First-principles data

PBEsol+D3(BJ) run on In3AlPAs3 [Pm], neutral In interstitial, 32-atom cell, from the pure elements (remark: doubtful: it includes the strain energy of another functional's geometry) finished: defect formation enthalpy ΔHf = 2.83 eV
PBEsol run on Zn7MgS7Te [P1], v_{Zn}^× defect (site 6 of 7), 32-atom cell, chemical potentials of the pure elements finished: defect formation enthalpy ΔHf = 3.65 eV
HSE06 run on YGaGe [P3m1], neutral Ga-on-Ge antisite, 24-atom cell, from the pure elements (remark: doubtful: it includes the strain energy of another functional's geometry) finished: defect formation enthalpy ΔHf = -0.21 eV
PBEsol run on InAgS2 [R3m], Ag_{i}^× defect, 28-atom cell, chemical potentials of the pure elements finished: defect formation enthalpy ΔHf = 0.41 eV